[ωB97M-V/SMD//B3LYP-D4] Ge-O bond breaking by HF2⁻(aq) in GeO modeled as a Ge(OH)-OGeOH cluster, 3 extra explicit H2O, [etchant] = 1 M, associative pathway (remark: this method missed its lab check; the change with temperature is unreliable): ΔG‡ at 80 °C (maximum rise in G from the reactants or any prior on- or off-path minimum) = 55.8 kJ/mol, common logarithm of the transition-state theory (TST) rate per bond per second in 1 molar etchant at 80 °C = 4.6
[r²SCAN ΔSCF on r²SCAN+rVV10 geometries] uncovered (111) face of iridium, C atom (in C14H17Ru; bonded to H and 2 C, and to Ir of the surface; one of 2 alike) of reacted Ru(EtCp)2 (split into C14H17Ru (on Ir) and H (on Ir)), coverage 0.98 × 10¹⁴ cm⁻² (remark: not checked against measurements; other products may be lower): core-level C 1s binding-energy shift (relative to C bonded to H, 2 C and Ru in gaseous Ru(EtCp)2, a mean over 8 such atoms, after adding the adsorbate-free surface's work function) = -0.16 eV, initial-state part of the C 1s shift (relative to C bonded to H, 2 C and Ru in gaseous Ru(EtCp)2, a mean over 8 such atoms, after adding the adsorbate-free surface's work function) = 2.21 eV, final-state (screening) part of the C 1s shift (relative to C bonded to H, 2 C and Ru in gaseous Ru(EtCp)2, a mean over 8 such atoms, after adding the adsorbate-free surface's work function) = -2.37 eV
[transition-state theory on r²SCAN+rVV10 with PBEsol's prefactor] single Ru adatom at a type-A step edge (square microfacet) of Ru(0001) with every third edge atom replaced by Si (remark: this method missed its lab check on barriers; functionals disagree on its spin; the slab's magnetism may be an artefact; the added element's arrangement is assumed; the prefactor is assumed, and may be tenfold off): exchange rate per path for step descent at 25 °C = 8.4e+06 s⁻¹, exchange rate per path for step descent at 100 °C = 1.1e+08 s⁻¹, exchange rate per path for step descent at 250 °C = 2.1e+09 s⁻¹, exchange rate per path for step descent at 400 °C = 1.1e+10 s⁻¹
[transition-state theory on RPBE with PBEsol's prefactor] single Au adatom at a square-microfacet (A-type) step on the Pt(111) surface (remark: the same calculation in r2SCAN+rVV10 missed its lab check on barriers; only a scale, as the barrier is under 3 kT): hop frequency per pathway for crossing the descending step at 400 °C = 9.5e+10 s⁻¹
[HSE06 on r²SCAN+rVV10 geometries] SnS2 (space group No. 164), 1T, tension along [2-1-10], other stresses relaxed (remark: the same calculation in r2SCAN+rVV10 missed its lab check; in r2SCAN+rVV10 an instability sets in before the peak): ideal tensile strength, estimated at r2SCAN+rVV10's peak strain = 12.1 GPa
[RPBE on r²SCAN geometries] Ta4N3 (space group No. 139), vanadium interstitial, defect rock salt, vacancies ordered (remark: not checked against measurements): E_sol(V) vs. bulk V = 5.99 eV
[HSE06 on r²SCAN geometries] non-crystalline In–Ga–Zn oxide with [In]:[Ga]:[Zn] = 1:3:2, Ga atom (bonded to 5 O; 3.26 Å from the defect) at interstitial H (charge -1; as H on metal; nearest metals Ga at 1.6 Å, Zn at 1.8 Å, Ga at 3.1 Å, In at 3.2 Å and Ga at 3.3 Å) (remark: such values missed their lab check; a learned potential made the glass; usually not the lowest form at this charge; the sign means little, as η is near 1): ⁷¹Ga quadrupole coupling C_Q (eQV_zz/h) = -19.7 MHz
[LAK on r²SCAN geometries] amorphous In-Ga mixed oxide with a molar In-to-Ga ratio of 1:5, In atom (bonded to 6 O; 3.42 Å from the defect) (the lower in coupling of 2 such) at interstitial H (charge -1; as H on metal; nearest metals Ga at 1.6 Å, Ga at 2.9 Å, In at 3.4 Å, In at 3.4 Å and Ga at 3.5 Å) (remark: such values missed their lab check, which had only other elements; a learned potential made the glass; usually not the lowest form at this charge): quadrupole coupling constant C_Q of ¹¹⁵In = -224 MHz
[LAK ΔSCF on r²SCAN geometries] amorphous Ga-Zn mixed oxide with a molar Ga-to-Zn ratio of 1:2, Ga atom (with a share of the trapped electrons; neighbours O at 1.92, 1.92 and 1.98 Å; nearest metal Zn at 2.62 Å; 3.78 Å from the defect) at an O vacancy holding one H (charge -1; as H on metal; the missing O was bonded to 4 Zn; nearest metals Zn at 1.7 Å, Zn at 2.0 Å, Zn at 2.3 Å, Zn at 2.7 Å and Zn at 3.3 Å) (remark: not checked against measurements; a learned potential made the glass; it may ionize in a larger cell; metals trap two of the electrons, and in HSE06 such forms are almost never as stable as charge +1; includes a lasting rearrangement of the glass; without the cell's charged background, about 0.2 eV higher per unit of positive charge): Ga 2p core-level binding energy shift relative to the Ga average in the defect-free film = -1.14 eV
[HSE06] ZnO (wurtzite), Co content 8.33% of cation sites, no applied stress, one SQS realization with cell contents Zn44Co4O48, uniformly poled (one domain) (remark: not checked against measurements): piezoelectric modulus e33 = 1.14 C/m², piezoelectric modulus e31 = -0.55 C/m², piezoelectric modulus e15 = -0.42 C/m², piezoelectric stress constant e31,f of a clamped thin film = -1.10 C/m²
[PBEsol] H-terminated Ge(110) (apart from the reaction site), band of the rock of SiH2 bonded to C and Ge (mixed with the rock of CH3 bonded to Si; one mode per cell) at the reacting site after the step SiH3CH3(g) → SiH2CH3* + H* (at two bonded surface atoms (bare Ge and bare Ge)), 1.4 nm² per periodic cell (remark: not checked against measurements; the product may have lower forms): absolute IR intensity A per cell (E-field perpendicular to the surface) = 0.2 km/mol
[r2SCAN] non-crystalline In–Ga–Zn oxide with [In]:[Ga]:[Zn] = 1:1:4, Zn atom (bonded to 4 O; 3.72 Å from the defect) at interstitial H (charge -1; as a hydroxyl; nearest metals Zn at 2.3 Å, Zn at 2.7 Å, Zn at 2.7 Å, Ga at 2.8 Å and In at 2.8 Å) (remark: not checked against measurements; a learned potential made the glass; metals trap two of the electrons, and in HSE06 such forms are almost never as stable as charge +1; includes a lasting rearrangement of the glass; without the cell's charged background, about 0.2 eV higher per unit of positive charge; with the core hole its sign may differ): Zn 1s XPS binding energy shift (initial-state approximation) referenced to the mean of all Zn sites in the defect-free film = -0.07 eV, change in the atom's initial-state Zn 1s binding energy on introducing the defect = -0.10 eV